crystal, space group, theory, result
LaPdSb2, "P4/nmm, #129", r2SCAN, plasma energy 3.7 eV; root mean square Fermi speed 0.43 ×10⁶ m/s; states of both spins at Fermi level 0.74 per eV per atom; electron phonon coupling lambda 1.58; transport electron phonon coupling 1.35; phonon energy below which half of the transport coupling lies 5.4 meV
Ba4PdZn3, Pmm2, r2SCAN, plasma energy 2.6 eV; root mean square Fermi speed 0.32 ×10⁶ m/s; coupling weighted logarithmic mean phonon energy 5.6 meV; coupling weighted root mean square phonon energy 7.6 meV; lambda times mean square phonon energy 42 meV²; phonon energy below which half of lambda lies 5.6 meV